Compound  Case  Method  Remark  Nuclear quadrupole coupling constant C_Q of ⁷¹Ga [MHz]
a-InGaZnO4 (cooling rate 270 K/ps)  Ga atom (bonded to 4 O at 1.83 to 1.85 Å), defect-free, quenched sample 1  LAK on r²SCAN geometries  such values missed their lab check; a learned potential made the glass  -15.1